First-principles data

Co2BaSb2 (No. 139), fixed BaRh2Sb2 cell by PBEsol+SOC -> electronic density of states near the Fermi level (within about 0.2 eV) 0.788 states/eV per atom, maximum site-projected spin moment 0.536 μ_B, magnitude of the largest atomic orbital magnetic moment 0.035 μ_B
AlGaPbSe4 (No. 125) by r2SCAN meta-GGA -> atomic volume 27 Å³/atom
GaSeH (P1) by evGW0@r2SCAN -> computed band gap E_g 3.1 eV
CdAg2GeTe2Se2 (No. 5), -1.5% equibiaxial strain in (100) by r2SCAN meta-GGA -> atomic volume 29 Å³/atom
In2AsSb (No. 115) by DFT-LDA -> ΔH_f -0.1 eV/atom
CdBiSbF8 (Cm) by rVV10 -> computed lowest direct bandgap 4.233 eV
CdSnS2 (No. 164) by HSE06 hybrid DFT -> computed lowest direct bandgap 1.243 eV
Sc2O2Se (No. 164) by r2SCAN meta-GGA (remark: without LO-TO splitting) -> highest phonon wavenumber at q = 0 (without LO–TO splitting) 511 cm⁻¹
CaMgSi (F-43m) by DFT (PBEsol) -> direction-averaged hole mass m_h (harmonic mean) 1.132 m₀, G_VRH 31.58 GPa, aggregate Young's modulus Y (VRH) 77.09 GPa, elastic constant C11 102.0 GPa, elastic constant C12 17.99 GPa
Mg3Cd5S8 (R3m) by HSE12s+SOC -> computed band gap E_g 2.7 eV
Cr8NbTa3 (No. 115) by r2SCAN meta-GGA -> crystal density 10.64 g/cc, mean NN distance 2.574 Å, unit-cell edge length a 4.875 Å, unit-cell edge length c 6.908 Å, Ta–neighbour distance averaged over the 16 closest atoms 2.891 Å, Nb–neighbour distance averaged over the 16 closest atoms 2.894 Å
Mg6PbO8 (Fm-3m) by r2SCAN meta-GGA -> ΔH_f -2.5 eV/atom